Simulation summary

* half-Heusler LiCaP (F-43m, no. 216): PET-OMAD-S (machine-learned potential) arithmetic mean of the Voigt and Reuss shear moduli 15.23 GPa, isotropic Young's modulus in the Voigt–Reuss–Hill (VRH) scheme 41.04 GPa, elastic stiffness constant C<sub>11</sub> 81.70 GPa, elastic stiffness constant C<sub>12</sub> 26.52 GPa, elastic stiffness constant C<sub>44</sub> 10.00 GPa, ν<sub>VRH</sub> 0.348
* Ti3IrRhIn3 (P-6): PET-MAD-S 1.6 (machine-learned potential) arithmetic mean of the Voigt and Reuss shear moduli 60.49 GPa, isotropic Young's modulus in the Voigt–Reuss–Hill (VRH) scheme 157.2 GPa, elastic stiffness constant C<sub>11</sub> 211.3 GPa, elastic stiffness constant C<sub>12</sub> 98.43 GPa, elastic stiffness constant C<sub>13</sub> 89.43 GPa, elastic stiffness constant C<sub>33</sub> 199.4 GPa